Within optB88-vdW//rev-vdW-DF2, the reaction Zr(CH3)2* → Zr(CH2)(CH3)* + H* on Si-terminated ZrSi2(021) (axes c < a < b) (remark: this method puts whole depositions too far uphill) is found to have a reaction energy at infinite separation of the adsorbed species of -0.65 eV.
The etch step (*C)2(*CH)CH + H2O2(g) → (*C)2CH(OH) + *CH(OH) (H2O2 breaking the C-C dimer bond) on H-terminated diamond(100)-(2×1) with one H per dimer atom (simulation cell with a 1.01 nm² cross-section parallel to the surface) was studied in ωB97M-V//r²SCAN+rVV10 (remark: not checked against measurements), where its reaction energy with the separated reactants as the zero of energy equals -0.15 eV and its reaction energy relative to the separated reactants, at the most favorable site found equals -0.57 eV.
Within RPBE//rev-vdW-DF2, the elementary reaction cyclo[C(CHCH2)CHCHCHCH]_ads → cyclo[C(CHCH)CHCHCHCH]_ads + H_ads over Ni/Si-terminated NiSi(010) (axis setting b < a < c) (remark: not checked against measurements) is found to have a reaction energy at infinite separation of the adsorbed species of 0.68 eV.
Within optB88-vdW//rev-vdW-DF2, the dissociation of adsorbed N2H4 into 2 adsorbed NH2 on Rh(111) at a Cp precoverage of 1.3 nm⁻² (1.57 nm² of surface per periodic cell) (remark: not checked against measurements) is found to have a reaction energy at infinite separation of the adsorbed species of -1.43 eV.
Within rev-vdW-DF2//r²SCAN+rVV10, the etch step *AlCl2 + HCl(g) → *AlCl2-Cl + H (on 1 Cl) (HCl splitting its H-Cl bond; once the site has reacted with 2 HCl) on adsorbate-free (1-102) surface of alpha-phase Al2O3 (computational cell spanning 1.22 nm² in the surface plane) (remark: not checked against measurements; other bonds change too; the product isn't quite the equation's) is found to have a product energy minus the sum of the isolated reactant energies of -0.29 eV.
Within r²SCAN+rVV10//rev-vdW-DF2, the reaction Ni(CH3CH(CH2)CH3)(tmeda)Cl* → Ni(tmeda)Cl* + CH3CH(CH2)CH3* on Al-terminated NiAl(100) (tmeda: tetramethylethylenediamine) (remark: this method puts whole depositions too far uphill) is found to have a reaction energy at infinite separation of the adsorbed species of -3.36 eV.
the dissociation of adsorbed SiF3CH3 into adsorbed SiF2CH3 and F on Pt(111) was studied in rev-vdW-DF2 (remark: not checked against measurements), where its reaction energy at infinite separation of the adsorbed species equals 1.12 eV.
the reaction Hf(cyclo[CCHCHCHCH])(NH)Cl* → Hf(cyclo[CCHCHCHCH])(NH)* + Cl* on Hf/N-terminated HfN(100) was studied in r²SCAN+rVV10//rev-vdW-DF2 (remark: this method puts whole depositions too far uphill), where its reaction energy at infinite separation of the adsorbed species equals 0.49 eV.
Within RPBE//rev-vdW-DF2, the reaction AlH(CH3)2Cl* → Al(CH3)2Cl* + H* on Al-terminated Ni2Al3(10-11) (remark: this method puts whole depositions too far uphill) is found to have a reaction energy at infinite separation of the adsorbed species of 0.02 eV.
Within rev-vdW-DF2, HCOOH* → HCOO* + H* on Ru(0001) at a MeCp precoverage of 1.9 nm⁻² (1.59 nm² of surface per periodic cell) (remark: not checked against measurements) is found to have a reaction energy at infinite separation of the adsorbed species of -1.40 eV.
Within HSE06-D3(BJ)//r²SCAN+rVV10, the reaction Cl* + H* → HCl(g) (recombinative desorption) at two top atoms that face each other across a trough (Ga-Cl and P-H) on otherwise clean GaP(110) (1.25 nm² cell) (remark: not checked against measurements) is found to have a reaction energy ΔE with the products at infinite separation of 1.41 eV, an energy change to the adsorbed products, before desorption of 1.02 eV and a ΔE for desorption of the volatile product of 0.39 eV.
The reaction Si-O + CH3OH → Si-OCH3 + H-O of one molecule with one Si-O bond in organosilicate glass (SiCOH) with one methyl group to three Si (modelled as Si30C10O55H30) (at one 1.62 Å bond picked for a low transition state, with the attacked Si bonded to 4 O, and the leaving O to 2 Si at an angle of 122° to the bond) was studied in rev-vdW-DF2 on r²SCAN+rVV10 geometries (remark: the same calculation in r2SCAN+rVV10 missed its lab check on reaction energies; the glass is a bond-switching model), where its Δ_rE relative to the infinitely separated molecule and glass, negative if exoergic equals -0.20 eV.
the reaction dmap* → CH3N(CH3)CH2C(CH3)O* + H* on Ni-terminated δ-Ni2Si(100) (axes b < a < c) precovered with 15.3 Si per nm² (1.05 nm² cell, dmap: 1-dimethylamino-2-propoxide) was studied in RPBE//rev-vdW-DF2 (remark: not checked against measurements; the surface itself rearranges), where its reaction energy at infinite separation of the adsorbed species equals 0.39 eV.
The reaction SiH4 → SiH3* + H* (dissociative adsorption) on unpassivated Nb(110) surface (cell cross-section 1.23 nm² parallel to the surface) was studied in RPBE//r²SCAN+rVV10 (remark: not checked against measurements), where its reaction energy with the separated reactants as the zero of energy, to the product equals -1.79 eV and its reaction energy relative to the separated reactants, product at the best site found equals -2.02 eV.
the reaction CpH* → (Cp)* + H* on Ir(100) was studied in r²SCAN+rVV10//rev-vdW-DF2 (remark: not checked against measurements), where its reaction energy at infinite separation of the adsorbed species equals -0.85 eV.
The reaction N-H* + N-Si(NH2)3* → (N)2Si(NH2)2* + NH3 (condensation; following N-H* + SiCl4 → N-SiCl3* + HCl and then N-SiCl3* + NH3 → N-SiCl2(NH2)* + HCl and then N-SiCl2(NH2)* + NH3 → N-SiCl(NH2)2* + HCl and then N-SiCl(NH2)2* + NH3 → N-Si(NH2)3* + HCl; the grafted Si is bonded to one NH of the surface) on (0001) surface of β-Si3N4 covered with NH2 (6.0 nm⁻²) and NH (6.0 nm⁻²) (calculated in a cell of 1.50 square nanometers) was studied in HSE06-D3(BJ)//r²SCAN+rVV10 with a ωB97M-V cluster correction (remark: not checked against measurements; the by-product is still bonded), where its energy change to the adsorbed products, before desorption equals 1.70 eV.
c-[CCHCHCHCHCH]* → CHCHCHCHCCH* on W(110) was studied in rev-vdW-DF2 (remark: not checked against measurements), where its reaction energy at infinite separation of the adsorbed species equals -1.36 eV.
Within RPBE//r²SCAN+rVV10, the reaction Ga-O-H* + SiH(NMe2)3 → Ga-O-SiH(NMe2)2* + HNMe2 (next cycle's ligand exchange; following O-H* + GaMe3 → O-GaMe2* + CH4 and then O-GaMe2* + H2O → O-GaMe(OH)* + CH4 and then O-GaMe(OH)* + H2O → O-Ga(OH)2* + CH4; the grafted Ga is bonded to one O and one OH of the surface) on α-cristobalite SiO2(101) at a hydroxyl coverage of 4.9 nm⁻² (one OH per silanol Si) (calculated in a cell of 1.63 square nanometers) (remark: not checked against measurements; the starting surface has a lower form) is found to have a reaction energy from separated reactants to separated products of -0.74 eV and a ΔE from infinitely separated reactants to infinitely separated products for the best of the sites tested of -0.71 eV.
Within rev-vdW-DF2//r²SCAN+rVV10, the ligand transfer F* + AlCl(CH3)2 → CH3* + AlFCl(CH3), which hands CH3 to a top Sc atom (originally bonded to 5 F; already with 2 CH3 in place of as many F) on ScF3(100) surface at its five-coordinated site (simulation cell with a 1.62 nm² cross-section parallel to the surface) (remark: not checked against measurements; other bonds change too) is found to have an energy of reaction from the isolated reactants to the adsorbed products, without desorption of 0.34 eV.
The reaction PCl2* → PCl* + Cl* (decomposition of an adsorbed fragment; the group's Cl moves to a surface Ge atom that is two bonds from its site, and its P atom bonds to a surface Ge atom that is bonded to its site) at neighbouring atoms of two dimers in one row (Ge-PCl2 and Ge-Cl) on otherwise clean Ge(001)-2×1 (2.56 nm² cell) was studied in r²SCAN+rVV10 (remark: not checked against measurements), where its ΔE_rxn equals -0.58 eV.
the reaction SiH2Cl2* → SiH2Cl* + Cl* on Co/Si-terminated CoSi(100) precovered with 2.6 acac per nm² (1.56 nm² cell, acac: acetylacetonate) was studied in rev-vdW-DF2 (remark: not checked against measurements; it may split as it lands), where its reaction energy at infinite separation of the adsorbed species equals -0.46 eV.
dissociation of adsorbed Co(CH3CH(CH3)NCHCNCH(CH3)CH3) into adsorbed Co and adsorbed CH3CH(CH3)NCHCNCH(CH3)CH3 on Co/Si-terminated CoSi2(110) was studied in rev-vdW-DF2 (remark: this method puts whole depositions too far uphill), where its reaction energy at infinite separation of the adsorbed species equals -0.69 eV.
The reaction I* + H* → HI(g) (recombinative desorption) at an adatom and the nearest rest atom (Ge-I and Ge-H) on otherwise clean Si(111)-2×2 with adatoms (1.54 nm² cell) was studied in rev-vdW-DF2//r²SCAN+rVV10 (remark: not checked against measurements), where its reaction energy with products at infinite separation equals 1.65 eV.
The reaction Ga(CH3)3(g) → Ga(CH3)2* + CH3* (dissociative adsorption) at two neighbouring atoms of a step's edge (bare Si and bare Si) on otherwise H-covered Si(001)-2×1 with unrebonded SB steps (4.73 nm² cell) was studied in rev-vdW-DF2//r²SCAN+rVV10 (remark: not checked against measurements), where its reaction energy with the separated reactants as the zero of energy, to the product equals -2.86 eV.
the reaction MoH2Cp2* → MoH2(Cp)* + (Cp)* on Mo(110) was studied in r²SCAN+rVV10//rev-vdW-DF2 (remark: this method puts whole depositions too far uphill; an adsorbate's ring lies on the surface, and has nearly left its metal), where its reaction energy at infinite separation of the adsorbed species equals -0.38 eV.
bromine transfer from adsorbed MoBr3 to the Si-terminated (10-11) surface of hexagonal MoSi2 to form adsorbed MoBr2 was studied in RPBE//rev-vdW-DF2 (remark: this method puts whole depositions too far uphill; the surface itself rearranges), where its reaction energy at infinite separation of the adsorbed species equals -0.57 eV.
The reaction In-O + H2S → In-SH + H-O of one molecule with one In-O bond in InGaZnO4 (amorphous) (one representative bond of length 2.12 Å between the attacked In (bound to 5 O) and the departing O (bound to 4 In, at 90°, 99° and 117° to the bond)) was studied in r²SCAN+rVV10 (remark: this method missed its lab check on reaction energies; a learned potential made the glass; other bonds change too; the search is unsure in glasses with a metal; the attacked bond doesn't fully break), where its Δ_rE relative to the infinitely separated molecule and glass, negative if exoergic equals 2.47 eV.
Within optB88-vdW//rev-vdW-DF2, the reaction AlH2(hfac)* → AlH(hfac)* + H* on Al/Cu-terminated η2-CuAl(001) (axes b < c < a) (hfac: hexafluoroacetylacetonate) (remark: this method puts whole depositions too far uphill) is found to have a reaction energy at infinite separation of the adsorbed species of 0.02 eV.
PH2(ads) → PH(ads) + H(ads) on RuAl(110) with mixed Al/Ru termination was studied in rev-vdW-DF2 (remark: not checked against measurements), where its reaction energy at infinite separation of the adsorbed species equals -0.34 eV.
Within HSE06-D3(BJ)//r²SCAN+rVV10, the reaction H2 → H* + H* (dissociative adsorption) on bare β-Ga2O3(010) (1.37 nm² cell) (remark: not checked against measurements; a product with both H on O may be much lower) is found to have a reaction energy with the separated reactants as the zero of energy, to the product of -1.10 eV.
The reaction Hf-O + HCl → Hf-Cl + H-O of one molecule with one Hf-O bond in amorphous Hf2Si2O5N2 (at one 2.33 Å bond picked as typical, with the attacked Hf bonded to 5 O and 3 N, and the leaving O to 1 Si and 2 Hf at angles of 92° and 100° to the bond) was studied in rev-vdW-DF2 on r²SCAN+rVV10 geometries (remark: the same calculation in r2SCAN+rVV10 missed its lab check on reaction energies; a learned potential made the glass; other bonds change too; the search is unsure in glasses with a metal; the molecule falls apart with no barrier; includes a lasting rearrangement of the glass), where its Δ_rE relative to the infinitely separated molecule and glass, negative if exoergic equals 0.42 eV.
the reaction CH3CCH* → CH3CC* + H* on Si/Ti-terminated Ti5Si3(0001) was studied in r²SCAN+rVV10//rev-vdW-DF2 (remark: not checked against measurements; run without spin, with rev-vdW-DF2's change with spin added; the program warned about an electronic state), where its reaction energy at infinite separation of the adsorbed species equals -0.55 eV.